formula, case, method, remark, ε(0/-2) − E_VBM (orthorhombic HfO₂) [eV]
O_i near the o-HfO₂(100)/a-SiO₂ interface, "1.2 Å into the amorphous SiO2 from interface 1, bonded to 2 O at charge +2, bonded to 1 Hf + 1 Si at charge -2", r²SCAN, one site in one model; not converged with the cell's size; the same calculation in HSE06 missed its lab check, 1.67